We ran r2SCAN on an O atom (bonded to 2 Ga and 1 Zn; 2.78 Å from the defect) at an O vacancy (charge +2; the missing O was bonded to 3 Ga; nearest metals Ga at 2.4 Å, Ga at 2.7 Å, Ga at 2.9 Å, Ga at 3.3 Å and Ga at 3.5 Å) in amorphous In-Ga-Zn-O (In:Ga:Zn = 1:4:1) (remark: not checked against measurements; a learned potential made the glass; without the cell's charged background, about 0.2 eV higher per unit of positive charge; with the core hole its sign may differ) and found that its O 1s binding energy shift in the initial-state approximation, relative to the O mean in the pristine film is -0.38 eV and its initial-state O 1s core-level binding energy shift relative to the same atom in the defect-free structure is 0.16 eV.
We ran r2SCAN on an O atom (bonded to 1 In, 1 Ga and 1 Zn; to 2 In, 1 Ga and 1 Zn without the defect; 2.90 Å from the defect) at interstitial H (charge -1; as H on metal; nearest metals Zn at 1.7 Å, In at 1.9 Å, In at 2.2 Å, In at 2.8 Å and In at 3.2 Å) in amorphous In-Ga-Zn oxide (In:Ga:Zn = 3:1:2) (remark: not checked against measurements; a learned potential made the glass; usually not the lowest form at this charge; without the cell's charged background, about 0.2 eV higher per unit of positive charge; with the core hole its sign may differ) and found that its O 1s binding energy shift in the initial-state approximation, relative to the O mean in the pristine film is 0.48 eV and its initial-state O 1s core-level binding energy shift relative to the same atom in the defect-free structure is 0.13 eV.
When an O atom (bonded to 3 Ga; 3.71 Å from the defect) at an O vacancy (charge +2; the missing O was bonded to 3 Ga; nearest metals Ga at 1.9 Å, Ga at 2.1 Å, Ga at 2.4 Å, Ga at 3.5 Å and Ga at 3.5 Å) in Ga2O3 in the amorphous state is calculated with r2SCAN (remark: not checked against measurements; a learned potential made the glass; without the cell's charged background, about 0.2 eV higher per unit of positive charge; with the core hole its sign may differ), the O 1s binding energy shift in the initial-state approximation, relative to the O mean in the pristine film is 0.47 eV and the initial-state O 1s core-level binding energy shift relative to the same atom in the defect-free structure is 0.24 eV.
When an O atom (bonded to 1 In and 3 Ga; 3.02 Å from the defect) at an O vacancy with one H 6.0 Å away (charge -1; as H on metal; the missing O was bonded to 1 In and 2 Ga; the metals nearest to the vacant site are In at 2.0 Å, Zn at 2.3 Å, Ga at 2.5 Å, Ga at 3.0 Å and In at 3.1 Å) in amorphous In-Ga-Zn-O (In:Ga:Zn = 2:3:1) is calculated with r2SCAN (remark: not checked against measurements; a learned potential made the glass; it may ionize in a larger cell; metals trap two of the electrons, and in HSE06 such forms are almost never as stable as charge +1; without the cell's charged background, about 0.2 eV higher per unit of positive charge; with the core hole its sign may differ), the O 1s binding energy shift in the initial-state approximation, relative to the O mean in the pristine film is 0.38 eV and the initial-state O 1s core-level binding energy shift relative to the same atom in the defect-free structure is -0.43 eV.